| crystal | space group | case | method | remark | result |
|---|---|---|---|---|---|
| 3C-SiC | F-43m | Sr on Si's site | r2SCAN with HSE06 band edges | - | number of unpaired electrons in the +2 charge state 4; number of unpaired electrons in the +1 charge state 3; number of unpaired electrons in the 0 charge state 2; number of unpaired electrons in the -1 charge state 1 |
| lanthanum aluminate | - | Cu_i diffusion, rhombohedral, 1+ charge state | RPA+ on HSE06's orbitals | this method missed its lab check | activation energy for 3D migration 1.21 eV |
| Ag2SnSe2S | Cmc21 | N_Se | r2SCAN+rVV10 with HSE06 band edges | further charges may be stable | number of unpaired electrons in the 0 charge state 1; number of unpaired electrons in the -1 charge state 0.00 |
| hexagonal lanthanum oxide | P-3m1 | (N_O–Al_La) defect complex | HSE06 | the host may rearrange around Al_La–N_O(+7); Al_La–N_O(+7) may not be converged; the host may rearrange around N_O(+7); N_O(+7) may not be converged | pairing energy (> 0 is attractive) for Al_La[0] + N_O[7+] → (Al_La-N_O)[7+] 1.68 eV |